Q: What does r²SCAN give for an O atom (bonded to 2 In and 1 Ga; 3.79 Å from the defect) at interstitial H (charge -1; as a hydroxyl; nearest metals In at 2.5 Å, In at 2.5 Å, Ga at 2.5 Å, Ga at 2.6 Å and In at 2.6 Å) in non-crystalline In-Ga oxide of metal composition In:Ga = 1:2 (remark: such values missed their lab check; a learned potential made the glass; metals trap two of the electrons, and in HSE06 such forms are almost never as stable as charge +1)?
A: The nuclear quadrupole coupling constant C_Q of ¹⁷O is 4.98 MHz and the quadrupolar asymmetry parameter ηQ is 0.60.

Task: estimate the LAK on r2SCAN geometries result for an O atom (bonded to 3 Ga; 2.79 Å from the defect) at an O vacancy holding two H (charge +2; as one H on metal and a hydroxyl; the missing O was bonded to 3 Ga; nearest metals Ga at 1.9 Å, Ga at 2.2 Å, Ga at 2.3 Å, In at 3.5 Å and Ga at 3.7 Å) in non-crystalline In-Ga oxide of metal composition In:Ga = 1:5 (remark: such values missed their lab check; a learned potential made the glass).
Answer: nuclear quadrupole coupling constant C_Q of ¹⁷O 4.50 MHz

Task: estimate the LAK on r2SCAN geometries result for an O atom (bonded to 2 Ga and 1 Zn; 2.77 Å from the defect) at interstitial H (charge +1; as a hydroxyl; nearest metals Zn at 2.3 Å, Ga at 2.4 Å, Zn at 2.5 Å, Ga at 2.7 Å and Ga at 3.2 Å) in non-crystalline Ga-Zn oxide of metal composition Ga:Zn = 2:1 (remark: such values missed their lab check; a learned potential made the glass; includes a lasting rearrangement of the glass).
Answer: nuclear quadrupole coupling constant C_Q of ¹⁷O 5.27 MHz

Task: estimate the r²SCAN result for an O atom (bonded to 2 In and 1 Zn; 2.77 Å from the defect) at an O vacancy (charge +2; the missing O was bonded to 3 In and 1 Zn; nearest metals In at 2.3 Å, Zn at 2.4 Å, In at 2.7 Å, In at 2.8 Å and In at 3.0 Å) in non-crystalline In-Zn oxide of metal composition In:Zn = 2:1 (remark: such values missed their lab check; a learned potential made the glass; includes a lasting rearrangement of the glass).
Answer: nuclear quadrupole coupling constant C_Q of ¹⁷O 3.38 MHz and quadrupolar asymmetry parameter ηQ 0.55

Task: estimate the r²SCAN result for an O atom (bonded to 3 Ga; to 2 Ga without the defect; 3.96 Å from the defect) at interstitial H (charge -1; as a hydroxyl; nearest metals Ga at 2.2 Å, Zn at 2.5 Å, Ga at 2.5 Å, Ga at 2.7 Å and Ga at 3.1 Å) in non-crystalline Ga-Zn oxide of metal composition Ga:Zn = 5:1 (remark: such values missed their lab check; a learned potential made the glass; metals trap two of the electrons; includes a lasting rearrangement of the glass).
Answer: nuclear quadrupole coupling constant C_Q of ¹⁷O 5.22 MHz and quadrupolar asymmetry parameter ηQ 0.45

Task: estimate the r2SCAN with semicore states result for an O atom (bonded to 4 Zn at 1.92 to 2.00 Å) in non-crystalline In-Zn oxide of metal composition In:Zn = 1:2 (non-defective cell, melt-quench realization 3) (remark: such values missed their lab check; a learned potential made the glass).
Answer: nuclear quadrupole coupling constant C_Q of ¹⁷O 0.60 MHz

Q: What does HSE06 on r2SCAN geometries give for an O atom (bonded to 3 Ga; 3.57 Å from the defect) at an O vacancy holding one H (charge +1; as H on metal; the missing O was bonded to 2 In and 2 Ga; nearest metals Ga at 1.9 Å, Ga at 2.4 Å, In at 2.4 Å, In at 2.8 Å and In at 3.4 Å) in In-Ga-Zn oxide (amorphous, 2:3:1 metal atomic ratio) (remark: such values missed their lab check; a learned potential made the glass)?
A: The nuclear quadrupole coupling constant C_Q of ¹⁷O is 4.75 MHz.